DFT results

potassium cadmium fluoride K₂CdF₄ (space group #55) by r²SCAN => average K Bader charge 0.89 e, average Cd Bader charge 1.47 e, average F Bader charge -0.81 e
Sc-Pt-Al compound Sc₆PtAl₃ (space group #11) by r²SCAN => average Sc Bader charge 1.28 e, average Pt Bader charge -2.59 e, average Al Bader charge -1.69 e
cesium barium bromide Cs₆BaBr₈ (space group #148) by r²SCAN+rVV10 => average Cs Bader charge 0.84 e, average Ba Bader charge 1.54 e, average Br Bader charge -0.82 e
C₁₃H₂₂O₃ (space group #4) by r²SCAN+rVV10 => average C Bader charge 0.21 e, average H Bader charge 0.04 e, average O Bader charge -1.19 e
ZrNb5 (space group Cmmm) by r²SCAN => average Zr Bader charge 0.84 e, average Nb Bader charge -0.17 e
strontium mercury aluminum bromide SrHgAl₂Br₈ (space group #148) by r²SCAN+rVV10 => average Sr Bader charge 1.62 e, average Hg Bader charge 0.00 e, average Al Bader charge 2.36 e, average Br Bader charge -0.79 e
Sr2Ir4Sn3Sb (space group P-4m2) by r²SCAN => average Sr Bader charge 1.44 e, average Ir Bader charge -1.21 e, average Sn Bader charge 0.54 e, average Sb Bader charge 0.36 e
Cr-Mn-Zn compound Cr₂MnZn (space group #99) by r²SCAN => average Cr Bader charge 0.18 e, average Mn Bader charge 0.15 e, average Zn Bader charge -0.51 e
MgZn3F8 (space group Cm) by r²SCAN => average Mg Bader charge 1.80 e, average Zn Bader charge 1.53 e, average F Bader charge -0.80 e
Fe-Co compound Fe₃Co₅ (space group #166) by r²SCAN => average Fe Bader charge 0.26 e, average Co Bader charge -0.16 e
Ba-Y-Rh compound BaYRh₄ (space group #216) by r²SCAN => average Ba Bader charge 1.01 e, average Y Bader charge 1.71 e, average Rh Bader charge -0.68 e
Zr-Pt-In compound ZrPt₄In (space group #63) by r²SCAN => average Zr Bader charge 1.94 e, average Pt Bader charge -0.71 e, average In Bader charge 0.90 e
Cr-Pt-Au compound Cr₂Pt₉Au (space group #123) by r²SCAN => average Cr Bader charge 1.21 e, average Pt Bader charge -0.27 e, average Au Bader charge 0.03 e
Nb-Mo-Ru compound NbMoRu (space group #129) by r²SCAN => average Nb Bader charge 1.01 e, average Mo Bader charge -0.21 e, average Ru Bader charge -0.80 e
strontium iron ruthenium oxide Sr₃Fe₂RuO₉ (space group #164) by r²SCAN+U => average Sr Bader charge 1.64 e, average Fe Bader charge 1.96 e, average Ru Bader charge 2.12 e, average O Bader charge -1.22 e
ordered Ba₀.₀₅Sr₀.₂Ca₀.₇₅ (space group #123) by r²SCAN => average Ba Bader charge 0.62 e, average Sr Bader charge 0.85 e, average Ca Bader charge -0.27 e